First-principles data

Task: estimate the r²SCAN+D4 result for the (11-20) surface of CdZnSe$_2$ (space group P3m1, trigonal) (6.1 Å film).
Answer: ionization energy 6.05 eV

Task: estimate the LDA result for an atomically thin sheet of Ti$_4$S$_2$Te$_5$Se (remark: doubtful).
Answer: ionization energy 5.01 eV